[HSE06] missing As atom near the interface of an Al2O3 film on In0.5Ga0.5As(110), interface 1 (Al2O3 on the upper (110) face of In0.5Ga0.5As), 5.0 Å into In0.5Ga0.5As, bonded to 2 Ga + 2 In (remark: one site in one model; this method missed its lab check): Fermi-contact term A_iso for Ga-69, atom of highest spin density, q = 0 = 1495.5 MHz
[HSE06] O vacancy with added H near the interface of SiO2 on the polar faces of GaN, 1.2 Å deep in a-SiO2 on Ga-face GaN (0001), interface 1 (remark: one site in one model; this method missed its lab check): Fermi-contact term A_iso for Ga-69, atom of highest spin density, q = 0 = 3652.5 MHz